DFT results

A freestanding NW (wire axis ∥ [100], D = 0.44 nm) of cubic Mo (Im$\bar{3}$m, no. 229) (3 atoms per repeat, 300 K, current along the wire) was studied in r²SCAN (remark: not checked against measurements; partly reconstructed from the ideal cut; magnetic here, unlike the bulk, perhaps spuriously; very sensitive to the Fermi level), where its ballistic conductance at E − E$_F$ = -0.2 eV equals 1.65 G₀, its ballistic conductance at E − E$_F$ = -0.1 eV equals 1.18 G₀, its ballistic conductance at E − E$_F$ = +0.1 eV equals 1.75 G₀ and its ballistic conductance at E − E$_F$ = +0.2 eV equals 2.24 G₀.

Within RPBE on rescaled r²SCAN geometries, a freestanding NW (wire axis ∥ [111], D = 0.44 nm) of cubic IrAl (Pm$\bar{3}$m, no. 221) (6 atoms per repeat, as Al3Ir3, 300 K, current along the wire) (remark: not checked against measurements) is found to have a ballistic conductance at E − E$_F$ = -0.2 eV of 2.60 G₀, a ballistic conductance at E − E$_F$ = -0.1 eV of 1.88 G₀, a ballistic conductance at E − E$_F$ = +0.1 eV of 2.93 G₀ and a ballistic conductance at E − E$_F$ = +0.2 eV of 2.40 G₀.

Within r²SCAN on rescaled PBEsol geometries, a free-standing 0.98 nm diameter [2-1-10] nanowire of Co (P63/mmc) (18 atoms per repeat, 300 K, current along the wire) (remark: not checked against measurements; a lower magnetic state may have been missed) is found to have a G$_{ball}$ of 13.5 G₀, a ballistic Landauer conductance per cross-sectional area G/A of 1.36 ×10¹⁵ S/m², a Sharvin conductance per unit area relative to the bulk value of 1.28, a ratio of electrical conductivity to that of the bulk for a common constant relaxation time of 1.25 and a ratio of majority-spin to total ballistic conductance of 45 %.

Within RPBE on rescaled r²SCAN geometries, a freestanding NW (wire axis ∥ [110], D = 0.61 nm) of cubic PtAl (P2$_1$3, no. 198) (14 atoms per repeat, as Al7Pt7, 300 K, current along the wire) (remark: not checked against measurements; partly reconstructed from the ideal cut) is found to have a ballistic conductance at E − E$_F$ = -0.2 eV of 2.63 G₀, a ballistic conductance at E − E$_F$ = -0.1 eV of 2.18 G₀, a ballistic conductance at E − E$_F$ = +0.1 eV of 1.45 G₀ and a ballistic conductance at E − E$_F$ = +0.2 eV of 3.31 G₀.